First-principles data

Crystal  Space group  Functional  Density [g/cm³]  Energy above competing phases [meV/atom]  Cohesive energy [eV/atom]
Bi4O4Se3  Cm  r2SCAN  8.62  49  3.46